Calculated properties

r²SCAN+U+rVV10 gives the (001) surface of CuVO4 (space group Imma) a surface energy of 0.33 J/m^2. r2SCAN meta-GGA predicts that the (010) surface of Ga8Al7PbAs15S (space group Cm) has a surface energy of 0.58 J/m^2. r2SCAN meta-GGA predicts that an ordered CuGa0.5Al0.5S2(110) slab (space group I-4) has a surface energy of 0.59 J/m^2. r2SCAN meta-GGA predicts that the (010) surface of Zr2TiNi2 (space group Pnnm) (no spin) has a surface energy of 2.03 J/m^2. r²SCAN+rVV10 gives the (110) surface of KTlCS3 (space group Cc) a surface energy of 0.27 J/m^2. r2SCAN meta-GGA predicts that a Ba2Ca3Si2N6(11-4) slab (space group C2/m) has a surface energy of 0.79 J/m^2. r2SCAN meta-GGA gives the (001) surface of FeCoSi (space group Pnma) a surface energy of 1.89 J/m^2. r²SCAN+rVV10 gives an Y3AsSe3(001) slab (space group Immm) a surface energy of 0.59 J/m^2. r2SCAN meta-GGA predicts that a Pt3Zn(0001) slab (space group R-3m) has a surface energy of 1.29 J/m^2. r2SCAN meta-GGA predicts that a ThMn2B2C(110) slab (space group I4/mmm) has a surface energy of 1.74 J/m^2. r²SCAN+rVV10 predicts that an Y2C3Te(11-2) slab (space group C2/m) has a surface energy of 0.60 J/m^2. r²SCAN+rVV10 gives the (10-11) surface of K6Bi2O (space group R-3) (remark: may be polar) a surface energy of 0.35 J/m^2.